DFT-r2SCAN run on RbKTl2O2 [Cm] finished: vibrational Helmholtz energy A_vib at 50 K = 27 meV/atom, vibrational Helmholtz energy A_vib at 100 K = 20 meV/atom, vibrational Helmholtz energy A_vib at 200 K = -5 meV/atom, vibrational Helmholtz energy A_vib at 298 K = -41 meV/atom, vibrational Helmholtz energy A_vib at 600 K = -195 meV/atom, vibrational Helmholtz energy A_vib at 1000 K = -458 meV/atom
DFT-r2SCAN run on monoclinic Cd1 K1 Na1 O2 [C2/c] finished: vibrational Helmholtz energy A_vib at 50 K = 40 meV/atom, vibrational Helmholtz energy A_vib at 100 K = 36 meV/atom, vibrational Helmholtz energy A_vib at 200 K = 19 meV/atom, vibrational Helmholtz energy A_vib at 298 K = -8 meV/atom, vibrational Helmholtz energy A_vib at 600 K = -131 meV/atom, vibrational Helmholtz energy A_vib at 1000 K = -353 meV/atom
r2SCAN+U run on cubic Fe2 O7 Pt2 [Fd-3m] finished: vibrational Helmholtz energy A_vib at 50 K = 72 meV/atom, vibrational Helmholtz energy A_vib at 100 K = 71 meV/atom, vibrational Helmholtz energy A_vib at 200 K = 63 meV/atom, vibrational Helmholtz energy A_vib at 298 K = 48 meV/atom, vibrational Helmholtz energy A_vib at 600 K = -33 meV/atom, vibrational Helmholtz energy A_vib at 1000 K = -195 meV/atom
DFT-r2SCAN run on monoclinic Ca1 Ge1 O8 P2 [C2/c] finished: vibrational Helmholtz energy A_vib at 50 K = 94 meV/atom, vibrational Helmholtz energy A_vib at 100 K = 93 meV/atom, vibrational Helmholtz energy A_vib at 200 K = 87 meV/atom, vibrational Helmholtz energy A_vib at 298 K = 75 meV/atom, vibrational Helmholtz energy A_vib at 600 K = 6 meV/atom, vibrational Helmholtz energy A_vib at 1000 K = -135 meV/atom
DFT-r2SCAN run on CuCr5Se8 [F-43m] finished: vibrational Helmholtz energy A_vib at 50 K = 31 meV/atom, vibrational Helmholtz energy A_vib at 100 K = 28 meV/atom, vibrational Helmholtz energy A_vib at 200 K = 9 meV/atom, vibrational Helmholtz energy A_vib at 298 K = -20 meV/atom, vibrational Helmholtz energy A_vib at 600 K = -153 meV/atom, vibrational Helmholtz energy A_vib at 1000 K = -388 meV/atom
DFT-r2SCAN run on Tm2Ni2Al [Immm] finished: vibrational Helmholtz energy A_vib at 50 K = 27 meV/atom, vibrational Helmholtz energy A_vib at 100 K = 22 meV/atom, vibrational Helmholtz energy A_vib at 200 K = 1 meV/atom, vibrational Helmholtz energy A_vib at 298 K = -32 meV/atom, vibrational Helmholtz energy A_vib at 600 K = -177 meV/atom, vibrational Helmholtz energy A_vib at 1000 K = -427 meV/atom
DFT-r2SCAN run on cubic Al3 Fe2 Si1 [Fd-3m] finished: vibrational Helmholtz energy A_vib at 50 K = 49 meV/atom, vibrational Helmholtz energy A_vib at 100 K = 48 meV/atom, vibrational Helmholtz energy A_vib at 200 K = 39 meV/atom, vibrational Helmholtz energy A_vib at 298 K = 21 meV/atom, vibrational Helmholtz energy A_vib at 600 K = -75 meV/atom, vibrational Helmholtz energy A_vib at 1000 K = -260 meV/atom
DFT-r2SCAN run on Sr3CaRhO6 [R-3c] finished: vibrational Helmholtz energy A_vib at 50 K = 53 meV/atom, vibrational Helmholtz energy A_vib at 100 K = 52 meV/atom, vibrational Helmholtz energy A_vib at 200 K = 41 meV/atom, vibrational Helmholtz energy A_vib at 298 K = 22 meV/atom, vibrational Helmholtz energy A_vib at 600 K = -76 meV/atom, vibrational Helmholtz energy A_vib at 1000 K = -263 meV/atom